Calculated properties

amorphous SiO$_{2}$ with a surface OH density of 4.1 nm⁻², etch step (*O)3SiF + FNO(g) → (*O)2SiF2 + *ONO (FNO breaking the Si-O back bond), reacting Si: initial d(Si-F) = 1.58 Å, d(Si-O) = 1.60, 1.61, 1.63 Å, 1.60 Å bond broken, 1.45 nm² supercell by HSE06-D3(BJ)//r²SCAN+rVV10 (remark: one patch of a glass that a learned potential made; one site of one small amorphous model; the reference surface relaxed to a lower form; the surface is metastable, as it has a lower form) => calculated gap of the thin slab with its surface states (before the step) 7.35 eV, highest occupied level of the slab (before the step, relative to vacuum) -9.27 eV, lowest unoccupied level of the slab (before the step, relative to vacuum) -1.92 eV, calculated gap of the thin slab with its surface states (with the products adsorbed) 4.84 eV
H-terminated Si(100)-(2×1) (one H per dimer atom), etch step (*Si)2(*SiH)SiF + HF(g) → (*Si)2SiF2 + *SiH2 (HF breaking the Si-Si dimer bond; doped with As; As in place of a subsurface Si, two bonds from the site), computational cell spanning 1.18 nm² in the surface plane by HSE06-D3(BJ)//r²SCAN+rVV10 (remark: a state is metallic, and so sensitive to the k-mesh; for very heavy doping, and the dopant's effect is uncertain by about 0.1 eV; its electronic state is in doubt; its k-points omit Γ, so the gap may be too wide) => calculated gap of the thin slab with its surface states (with the products adsorbed) 0.06 eV
β-Si$_{3}$N$_{4}$(0001) surface with 6.0 OH groups and 6.0 NH groups per nm², etch step (*N)SiF3 + H2O(g) → *NH + SiF3(OH)(g) (H2O breaking the last Si-N back bond; once the site has reacted with 2 HF), computational cell spanning 1.50 nm² in the surface plane by HSE06-D3(BJ)//r²SCAN+rVV10 (remark: one edge is a state of the slab's back; the surface is metastable, as it has a lower form) => calculated gap of the thin slab with its surface states (before the step) 5.02 eV, highest occupied level of the slab (before the step, relative to vacuum) -7.11 eV, lowest unoccupied level of the slab (before the step, relative to vacuum) -2.10 eV, calculated gap of the thin slab with its surface states (after the step, with any gaseous product gone) 5.05 eV, highest occupied level of the slab (after the step, with any gaseous product gone, relative to vacuum) -6.80 eV, lowest unoccupied level of the slab (after the step, with any gaseous product gone, relative to vacuum) -1.75 eV